* hydrogenated amorphous SiCN with 21 atomic percent hydrogen (simulated as Si$_{46}$N$_{32}$C$_{26}$H$_{28}$), reaction Si-C + H2 → Si-H + H-C of one molecule with one Si-C bond, at one 2.03 Å bond picked for a low transition state, with the attacked Si bonded to 2 N and 2 C, and the leaving C to 4 Si at angles of 112°, 121° and 131° to the bond: r²SCAN on r²SCAN+rVV10 geometries (remark: barely checked against measurements; the glass is a bond-switching model; other bonds change too; this glass's gap and easiest reactions may be those of defects; probably about 0.2 eV too low, to judge by coupled cluster on molecules) transition state energy E$_{TS}$ (referenced to the free gas and pristine glass) 1.47 eV, E$_{act}$ with respect to the molecule's most favorable state next to the bond 1.30 eV
* amorphous-phase WO$_3$, reaction W-O + H2S → W-SH + H-O of one molecule with one W-O bond, at one 1.7 Å bond picked for a low transition state, with the attacked W bonded to 4 O, and the leaving O to 1 W: r²SCAN on r²SCAN+rVV10 geometries (remark: barely checked against measurements; a learned potential made the glass; other bonds change too; its cells are open ones, with large voids; probably about 0.2 eV too low, to judge by coupled cluster on molecules; the search is unsure in glasses with a metal; the attacked bond doesn't fully break) transition state energy E$_{TS}$ (referenced to the free gas and pristine glass) -0.03 eV
* Si$_{30}$C$_{10}$O$_{55}$H$_{30}$ model of organosilicate glass (SiCOH) with a methyl-to-silicon ratio of 1:3, reaction Si-O + HBr → Si-Br + H-O of one molecule with one Si-O bond, lowest found in a search over such bonds: r²SCAN+rVV10 (remark: barely checked against measurements; the glass is a bond-switching model; probably about 0.2 eV too low, to judge by coupled cluster on molecules; the attacked bond doesn't fully break) transition state energy E$_{TS}$ (referenced to the free gas and pristine glass) 0.66 eV
* BSG oxide with a 4:15 B-to-Si atomic ratio (simulation cell Si$_{30}$B$_8$O$_{72}$), reaction Si-O + NH3 → Si-NH2 + H-O of one molecule with one Si-O bond, mean over 3 typical bonds: r²SCAN+rVV10 (remark: barely checked against measurements; the glass is a bond-switching model; probably about 0.2 eV too low, to judge by coupled cluster on molecules) transition state energy E$_{TS}$ (referenced to the free gas and pristine glass) 1.51 eV
* amorphous-phase SrTiO$_3$, reaction Ti-O + H2 → Ti-H + H-O of one molecule with one Ti-O bond, at one 1.99 Å bond picked as typical, with the attacked Ti bonded to 5 O, and the leaving O to 2 Ti and 2 Sr at angles of 86°, 97° and 101° to the bond: rev-vdW-DF2 on r²SCAN+rVV10 geometries (remark: barely checked against measurements; a learned potential made the glass; other bonds change too; probably about 0.2 eV too low, to judge by coupled cluster on molecules; the search is unsure in glasses with a metal; reducing the cations instead may be far more favourable) transition state energy E$_{TS}$ (referenced to the free gas and pristine glass) 1.83 eV
* amorphous-phase Al$_3$O$_3$N, reaction Al-N + NH3 → Al-NH2 + H-N of one molecule with one Al-N bond, at one 1.92 Å bond picked as typical, with the attacked Al bonded to 2 O and 2 N, and the leaving N to 4 Al at angles of 100°, 101° and 113° to the bond: r²SCAN+rVV10 (remark: barely checked against measurements; a learned potential made the glass; other bonds change too; probably about 0.2 eV too low, to judge by coupled cluster on molecules; the search is unsure in glasses with a metal; includes a lasting rearrangement of the glass) transition state energy E$_{TS}$ (referenced to the free gas and pristine glass) 3.43 eV
* amorphous SiOCN with 11% H (modelled as Si40O40N18C10H14), reaction Si-N + CH3OH → Si-OCH3 + H-N of one molecule with one Si-N bond, at one 1.75 Å bond picked for a low product, with the attacked Si bonded to 2 O and 2 N, and the leaving N to 3 Si at angles of 125° and 126° to the bond: r²SCAN on r²SCAN+rVV10 geometries (remark: barely checked against measurements; the glass is a bond-switching model; probably about 0.2 eV too low, to judge by coupled cluster on molecules) transition state energy E$_{TS}$ (referenced to the free gas and pristine glass) 1.19 eV, E$_{act}$ with respect to the molecule's most favorable state next to the bond 1.63 eV
* otherwise hydrogen-terminated diamond(111), reaction SiH2(g) → SiH2* (addition to dangling bonds; the Si atom bridges the two sites) at two neighbouring top atoms (bare C and bare C), 0.88 nm² cell: r²SCAN+rVV10 (remark: this method missed its lab check on barriers; a lower path may exist; a spin crossing wasn't calculated; a structure isn't fully relaxed; its electronic state is in doubt) ΔE$_{TS}$ with reactants at infinite separation as reference -2.76 eV